[transition-state theory on r2SCAN+rVV10] bare (100) face of TiN, reaction Mo(CO)6 → Mo(CO)5* + CO* at a full inhibitor layer of butanoic acid (bound by nPrCOOH → C4H7O2* + ½ H2; 5.6 per nm²), cell footprint 1.78 nm², gas pressure set to 10 Pa (remark: not checked against measurements; from a constrained structure, not a true saddle; its electronic state is in doubt; with estimated vibrations): Arrhenius parameter Ea for the rate constant from the adsorbed state at 250 °C = 4.53 eV, log10 k_fwd (k_fwd in s⁻¹, adsorbed reactant) at 250 °C = -33.0, log10 of the reaction probability per impingement at T = 250 °C = -45.9
[transition-state theory on r2SCAN+rVV10] bare ruthenium(0001), bis(cyclopentadienyl)cobalt adsorbed on a full inhibitor layer of bis(dimethylamino)dimethylsilane (bound by SiMe2(NMe2)2 → SiC6H17N2* + ½ H2; 1.9 per nm²), cell footprint 1.57 nm², gas pressure set to 10 Pa (remark: not checked against measurements; with estimated vibrations): log10 of the equilibrium fractional coverage by the intact molecule at 250 °C, ignoring reactions = -6.2
[r2SCAN+rVV10] a-Al2O3 with an OH site density of 7.2 sites/nm², reaction O-[C3H9Si]* + InCp → O-In* + [C3H9Si]C5H5 (InCp = (cyclopentadienyl)indium) at a full inhibitor layer of (dimethylamino)trimethylsilane (bound by SiMe3(NMe2) + H* → SiC3H9* + C2H7N; 2.7 per nm²), 1.11 nm² of surface per supercell (remark: an unconfirmed saddle; one patch of a glass that a learned potential made; the slab has a lower form): qB(reacting O, TS) from Bader charge analysis = -1.60 e, qB(reacting Si, TS) from Bader charge analysis = 2.90 e, qB(reacting In, TS) from Bader charge analysis = 0.70 e, qB(reacting C, TS) from Bader charge analysis = -0.36 e
[r2SCAN+rVV10] bare molybdenum(110), H2O adsorbed on a full inhibitor layer of pyridine (bound by pyridine → C5H4N* + ½ H2; 4.6 per nm²), 1.54 nm² of surface per supercell (remark: this method missed its lab check on layers' densities and losses): E_ads of the molecule (negative = bound) = -0.35 eV
[transition-state theory on HSE06-D3(BJ)//r2SCAN+rVV10] AlN(0001), with NH2 on three in four of the top Al atoms and NH3 on the rest, carrying the product of Mo(MeCp)(CO)2(NO) → Mo(MeCp)(CO)(NO)* + CO, reaction Mo(MeCp)(CO)(NO)* + H2 → Mo(MeCp)(CO)(NO)(H2) (which leaves the surface), 1.00 nm² cell, gas at 10 Pa (remark: not checked against measurements; the polar slab has an unscreened field): Arrhenius parameter Ea for the rate constant from the adsorbed state at 250 °C = 0.91 eV, log10 k_fwd (k_fwd in s⁻¹, adsorbed reactant) at 250 °C = 2.4, log10 of the rate constant of the reverse reaction in s⁻¹ at 250 °C = 4.7, Ea for desorption of the gaseous product (Arrhenius, 250 °C) = 0.55 eV, log10 of the rate coefficient for desorption of the gaseous product in s⁻¹ at 250 °C = 11.8, log10 of the reaction probability per impingement at T = 250 °C = -9.7
[optB88-vdW//r2SCAN+rVV10] OH-terminated disordered RuO2 layer on Ru(0001) at 3.8 OH/nm², modelling native ruthenium oxide, reaction O-H* + Mo(NtBu)2(NMe2)2 → O-Mo(NtBu)2(NMe2)* + HNMe2 (Mo(NtBu)2(NMe2)2 = bis(tert-butylimido)bis(dimethylamido)molybdenum), 1.57 nm² of surface per supercell (remark: r2SCAN+rVV10 missed its lab check on barriers; a lower path may exist; its electronic state is in doubt; one patch of a glass that a learned potential made): TS energy relative to separated reactants = -2.38 eV
[r2SCAN+rVV10] hydroxylated rutile SnO2(110), with 4.7 terminal OH and 4.7 bridging OH per nm², MoCl5 adsorbed on a full inhibitor layer of (dimethylamino)trimethylsilane (bound by SiMe3(NMe2) + H* → SiC3H9* + C2H7N; 2.3 per nm²), 1.29 nm² cell (remark: not checked against measurements; sensitive to the slab's thickness): E_ads of the molecule (negative = bound) = -0.40 eV
[r2SCAN+rVV10] a-SiO2 with an OH site density of 4.1 sites/nm², reaction O-[C6H15Si]* + HfCl4 → O-HfCl3* + [C6H15Si]Cl at a full inhibitor layer of (tert-butyl)(dimethylamino)dimethylsilane (bound by SiMe2(tBu)(NMe2) + H* → SiC6H15* + C2H7N; 2.1 per nm²), less one molecule per cell,, 1.45 nm² of surface per supercell (remark: one patch of a glass that a learned potential made; the slab has a lower form): qB(reacting O, TS) from Bader charge analysis = -1.55 e, qB(reacting Si, TS) from Bader charge analysis = 2.75 e, qB(reacting Hf, TS) from Bader charge analysis = 2.48 e, qB(reacting Cl, TS) from Bader charge analysis = -0.65 e
[transition-state theory on ωB97M-V//r2SCAN+rVV10] a-HfO2 with an OH site density of 6.7 sites/nm², HfCl4 adsorbed on a full inhibitor layer of 1-hexyne (bound by BuCCH + OH* → C6H9* + H2O; 5.0 per nm²), less one molecule per cell,, cell footprint 1.19 nm², gas pressure set to 10 Pa (remark: not checked against measurements; it binds more strongly between the inhibitors; one patch of a glass that a learned potential made; rates may be too high at low temperature; with estimated vibrations): log10 of the equilibrium fractional coverage by the intact molecule at 250 °C, ignoring reactions = -6.8
[transition-state theory on rev-vdW-DF2//r2SCAN+rVV10] bare tungsten(110), reaction Hf(NMe2)4 → C8H23HfN4* + H* (by C-H scission; Hf(NMe2)4 = tetrakis(dimethylamido)hafnium) at a full inhibitor layer of (tert-butyl)(dimethylamino)dimethylsilane (bound by SiMe2(tBu)(NMe2) → SiC8H20N* + ½ H2; 2.0 per nm²), less one molecule per cell,, cell footprint 1.48 nm², gas pressure set to 10 Pa (remark: not checked against measurements; an unconfirmed saddle; with estimated vibrations): Arrhenius parameter Ea for the rate constant from the adsorbed state at 250 °C = 0.34 eV, log10 k_fwd (k_fwd in s⁻¹, adsorbed reactant) at 250 °C = 9.8, log10 of the rate constant of the reverse reaction in s⁻¹ at 250 °C = -3.4, log10 of the reaction probability per impingement at T = 250 °C = -6.3
[transition-state theory on rev-vdW-DF2//r2SCAN+rVV10] bare copper(100), bis(ethylcyclopentadienyl)ruthenium adsorbed on a full inhibitor layer of butanethiol (bound by BuSH → C4H9S* + ½ H2; 5.9 per nm²), 1.01 nm² of surface per supercell (remark: not checked against measurements; crowded by its periodic images; with estimated vibrations): log10(k_des/s⁻¹) for molecular desorption at 150 °C = 11.9
[transition-state theory on rev-vdW-DF2//r2SCAN+rVV10] bare cubic TaN(100), distorted, reaction Hf(OiPr)4 → C12H27HfO4* + H* (by C-H scission, on the surface's metal atoms; Hf(OiPr)4 = tetraisopropoxohafnium), 1.54 nm² cell, gas at 10 Pa (remark: this method missed its lab check on sticking probabilities; a structure isn't fully relaxed; its electronic state is in doubt; the ideal slab's distortion is peculiar to this cell): Arrhenius parameter Ea for the rate constant from the adsorbed state at 250 °C = 0.98 eV, log10 k_fwd (k_fwd in s⁻¹, adsorbed reactant) at 250 °C = 3.1, log10 of the rate constant of the reverse reaction in s⁻¹ at 250 °C = -2.5, log10 of the reaction probability per impingement at T = 250 °C = 0.0
[transition-state theory on optB88-vdW//r2SCAN+rVV10] bare Rh(111), reaction Ru(EtCp)2 → Ru(EtCp)* + EtCp* (Ru(EtCp)2 = bis(ethylcyclopentadienyl)ruthenium) at a full inhibitor layer of butanethiol (bound by BuSH → C4H9S* + ½ H2; 7.0 per nm²), less one molecule per cell,, 0.99 nm² cell, gas at 10 Pa (remark: not checked against measurements; a surface atom is drawn up, over an unknown barrier; from a constrained structure, not a true saddle; its electronic state is in doubt; r2SCAN+rVV10's magnetism here may be an artefact; the final products' energy is unknown; the reference layer relaxed to a lower form; with estimated vibrations): log₁₀ of the net reaction rate per surface site (s⁻¹) at 150 °C, side reactions ignored = -54.4, log₁₀ of the net reaction rate per surface site (s⁻¹) at 250 °C, side reactions ignored = -44.2, log₁₀ of the net reaction rate per surface site (s⁻¹) at 350 °C, side reactions ignored = -37.3
[rev-vdW-DF2//r2SCAN+rVV10] OH- and NH-terminated β-Si3N4(0001) (6.0 OH/nm², 6.0 NH/nm²), MoCl5 adsorbed on a full inhibitor layer of bis(dimethylamino)dimethylsilane (bound by SiMe2(NMe2)2 + H* → SiC4H12N* + C2H7N; 2.0 per nm²), 1.50 nm² of surface per supercell (remark: not checked against measurements; the slab has a lower form): E_ads of the molecule (negative = bound) = -0.60 eV
[optB88-vdW//r2SCAN+rVV10] hydroxylated hexagonal La2O3(0001), with 10.0 OH per nm², reaction [C6H6N]* + MoCl5 → Cl* + [C6H6N]MoCl4 at a full inhibitor layer of aniline (bound by aniline + OH* → C6H6N* + H2O; 3.3 per nm²), less one molecule per cell,, 1.20 nm² cell (remark: not checked against measurements; the slab has a lower form; the surface has many forms, and lower ones may exist): TS energy relative to separated reactants = -1.24 eV, ΔEr for non-interacting reactants going to non-interacting products = -1.24 eV
[transition-state theory on optB88-vdW//r2SCAN+rVV10 (no better than guessing on published processes)] Si(100)-(2×1) with Cl-Si-Si-Cl dimers versus OH-terminated amorphous SiO2 (4.1 groups/nm²), initial uptake of RuO4 with no inhibitor, precursor pressure of 10 Pa (remark: r2SCAN+rVV10 missed its lab check on sticking probabilities; first steps on ideal surfaces, not a film's selectivity; one patch of a glass that a learned potential made; the limits are for a further step that takes 1 s or no time; the slab has a lower form; this approach missed its lab check on selectivity; uptake on Cl-terminated Si may be too high): lower bound of the common logarithm of the Cl-terminated Si to SiO2 uptake-rate ratio at T = 150 °C = 10.1, lower bound of the common logarithm of the Cl-terminated Si to SiO2 uptake-rate ratio at T = 250 °C = 9.0, lower bound of the common logarithm of the Cl-terminated Si to SiO2 uptake-rate ratio at T = 350 °C = 8.2, upper bound on log₁₀[r_uptake(Cl-terminated Si)/r_uptake(SiO2)] at T = 150 °C = 22.2, upper bound on log₁₀[r_uptake(Cl-terminated Si)/r_uptake(SiO2)] at T = 250 °C = 21.1, upper bound on log₁₀[r_uptake(Cl-terminated Si)/r_uptake(SiO2)] at T = 350 °C = 20.3
[transition-state theory on rev-vdW-DF2//r2SCAN+rVV10] H-passivated Si(100)-2×1 with each dimer atom bonded to one H, MoO2Cl2 adsorbed, cell footprint 1.18 nm², gas pressure set to 10 Pa (remark: not checked against measurements; a lower, reacted state exists): log10 of the equilibrium fractional coverage by the intact molecule at 250 °C, ignoring reactions = -9.7
[transition-state theory on HSE06-D3(BJ)//r2SCAN+rVV10] amorphous MoO3 slab with a surface OH density of 4.1 per nm², modeling the native oxide on molybdenum, reaction Ru(EtCp)2 → C14H17Ru* + H* (by C-H scission; Ru(EtCp)2 = bis(ethylcyclopentadienyl)ruthenium) at a full inhibitor layer of bis(dimethylamino)dimethylsilane (bound by SiMe2(NMe2)2 + H* → SiC4H12N* + C2H7N; 2.0 per nm²), cell footprint 1.46 nm², gas pressure set to 10 Pa (remark: not checked against measurements; a structure isn't fully relaxed; from a constrained structure, not a true saddle; its electronic state is in doubt; one patch of a glass that a learned potential made; with estimated vibrations): Arrhenius parameter Ea for the rate constant from the adsorbed state at 250 °C = 2.10 eV, log10 k_fwd (k_fwd in s⁻¹, adsorbed reactant) at 250 °C = -6.6, log10 of the rate constant of the reverse reaction in s⁻¹ at 250 °C = -2.5, log10 of the forward rate per site in s⁻¹ at 250 °C, ignoring the reverse reaction = -14.0
[ωB97M-V//r2SCAN+rVV10] OH-terminated wurtzite ZnO(0001) with a bridging hydroxyl density of 5.6 nm⁻², reaction HfCl4 → HfCl3* + Cl* at a full inhibitor layer of butanethiol (bound by BuSH + OH* → C4H9S* + H2O; 5.5 per nm²), less one molecule per cell,, 1.44 nm² of surface per supercell (remark: not checked against measurements; the polar slab has an unscreened field; the top may be a constrained point on the way into the layer; the top of the way in, as none of the reaction's own was located): TS energy relative to separated reactants = 0.04 eV
[transition-state theory on HSE06-D3(BJ)//r2SCAN+rVV10] wurtzite CoO(0001) with 5.7 bridging OH per nm² (a model of cobalt's native oxide), reaction HfCl4 → HfCl3* + Cl* at a full inhibitor layer of butylphosphonic acid (bound by BuPO3H2 → PC4H10O3* + H*; 2.8 per nm²), less one molecule per cell,, 1.40 nm² cell, gas at 10 Pa (remark: not checked against measurements; from a constrained structure, not a true saddle; in the adsorbed product the ligand only bridges to the surface; no saddle was found; the product can fall back, so it assumes a further step that takes 1 s; with estimated vibrations): log₁₀ of the net reaction rate per surface site (s⁻¹) at 150 °C, side reactions ignored = -3.5, log₁₀ of the net reaction rate per surface site (s⁻¹) at 250 °C, side reactions ignored = -2.6, log₁₀ of the net reaction rate per surface site (s⁻¹) at 350 °C, side reactions ignored = -2.0
[r2SCAN+rVV10] hydroxylated monoclinic ZrO2(-111), with 4.5 bridging OH per nm², carrying the product of O-H* + Ru(EtCp)(dmpd) → O-Ru(EtCp)* + Hdmpd, H2 adsorbed, 1.33 nm² of surface per supercell (remark: includes a rearrangement of the surface): nearest-neighbor distance from the molecule's H to surface Zr = 2.60 Å, net QTAIM (Bader) charge of the adsorbed species = -0.02 e
[transition-state theory on rev-vdW-DF2//r2SCAN+rVV10] Si0.5Ge0.5(100) surface with each dimer's Si bearing OH and its Ge bearing H, on alternate sides of the dimer row, reaction O-[C3H9Si]* + Hf(NMe2)4 → O-Hf(NMe2)3* + [C3H9Si]NMe2 (Hf(NMe2)4 = tetrakis(dimethylamido)hafnium) at a full inhibitor layer of (dimethylamino)trimethylsilane (bound by SiMe3(NMe2) + H* → SiC3H9* + C2H7N; 3.3 per nm²), cell footprint 1.22 nm², gas pressure set to 10 Pa (remark: not checked against measurements; from a constrained structure, not a true saddle; one random arrangement of the alloy; the final products' energy is unknown; with estimated vibrations): log₁₀ of the net reaction rate per surface site (s⁻¹) at 150 °C, side reactions ignored = -41.9, log₁₀ of the net reaction rate per surface site (s⁻¹) at 250 °C, side reactions ignored = -35.1, log₁₀ of the net reaction rate per surface site (s⁻¹) at 350 °C, side reactions ignored = -30.5
[transition-state theory on optB88-vdW//r2SCAN+rVV10] Cu2O(100) with 5.6 bridging OH per nm² (a model of copper's native oxide), carrying the product of O-H* + MoO2Br2 → O-MoO2Br* + HBr, reaction MoO2Br* + H2 → MoHOBr(OH)*, 1.43 nm² cell, gas at 10 Pa (remark: not checked against measurements; a lower path may exist; the path was followed in a higher electronic state; the product can fall back, so it assumes a further step that takes 1 s; with estimated vibrations): log₁₀ of the net reaction rate per surface site (s⁻¹) at 150 °C, side reactions ignored = -17.8, log₁₀ of the net reaction rate per surface site (s⁻¹) at 250 °C, side reactions ignored = -16.5, log₁₀ of the net reaction rate per surface site (s⁻¹) at 350 °C, side reactions ignored = -15.7, log₁₀ of the net reaction rate per surface site (s⁻¹) at 450 °C, side reactions ignored = -15.1
[transition-state theory on rev-vdW-DF2//r2SCAN+rVV10 (no better than guessing on published processes)] bare W(110) against amorphous Si3N4 having 4.3 NH2 and 4.3 NH sites per nm², initial uptake of WF6 with no inhibitor, precursor pressure of 10 Pa (remark: this method missed its lab check on sticking probabilities; first steps on ideal surfaces, not a film's selectivity; one patch of a glass that a learned potential made; the slab has a lower form; this approach missed its lab check on selectivity): log10 uptake rate on W(110) minus log10 uptake rate on Si3N4 at 250 °C = 0.7, log10 uptake rate on W(110) minus log10 uptake rate on Si3N4 at 400 °C = 1.2, log10 uptake rate on W(110) minus log10 uptake rate on Si3N4 at 550 °C = 1.4